We ran DFT (r2SCAN) on ZrWSn$_2$S$_8$ (C2/m, No. 12) and found that its average bond length from S to its 3 closest atoms is 2.555 Å.
We ran DFT (r2SCAN) on MgIn$_2$Se$_3$S (P1, No. 1) and found that its average bond length from S to its 3 closest atoms is 2.481 Å.
We ran hybrid DFT (HSE06) on Li2PbGeS3Se (Cm) and found that its average bond length from S to its 3 closest atoms is 2.378 Å.
We ran r2SCAN+D3(BJ) on In$_6$Te$_3$SeS$_2$ (P1, No. 1) and found that its average bond length from S to its 3 closest atoms is 2.585 Å.
We ran r2SCAN+rVV10 on Ge4S7O (Cm) and found that its average bond length from S to its 3 closest atoms is 2.387 Å and its average bond length from O to its 3 closest atoms is 2.064 Å.
When AgAlGeSe$_3$S (P1, No. 1) is calculated with DFT (r2SCAN), the average bond length from S to its 3 closest atoms is 2.356 Å.
When Sn2TeSe4S2 (C2) is calculated with r2SCAN+D3(BJ), the average bond length from S to its 3 closest atoms is 2.621 Å and the average bond length from Se to its 3 closest atoms is 2.739 Å.
When Hf3Se2S3Te (P1) is calculated with HSE06+D3, the average bond length from S to its 3 closest atoms is 2.529 Å.